Simulation summary

Formula & Space group & Case & Functional & Calculated gap at face [eV] \\
\hline
BaGa$_2$As$_2$(10-1) slab & P2$_1$/c, No. 14 & outermost layer Ga, subsurface BaGaAs$_2$ & r2SCAN+rVV10 & 1.32 \\
In$_2$HfF$_6$(0001) slab & P-3m1, No. 164 & outermost layer In, subsurface 3 F & r2SCAN+rVV10 & 1.05 \\
double perovskite Ca$_2$AlTaO$_6$(010) slab & - & outermost layer 2 O, subsurface Ca & r²SCAN & 3.73 \\
Fe10O11 & P-1 & (101) surface, ending in O over Fe & r2SCAN+U & 0.72 \\
strontium hypophosphite (Sr(H$_2$PO$_2$)$_2$) & C2/c, No. 15 & (001) surface, outermost layer HO, subsurface O & r2SCAN+rVV10 & 5.73 \\
K2NiF4-type Ca2GeO4 & I4/mmm & (001) surface, ending in O over Ca & r²SCAN & 3.64 \\
Sr$_3$Ga$_4$O$_9$(100) slab & P-1, No. 2 & outermost layer O, subsurface Sr & r²SCAN & 3.32 \\
HgBeSe$_2$(101) slab & I-42d, No. 122 & outermost layer a half layer of Se, subsurface Hg & r²SCAN & 0.72 \\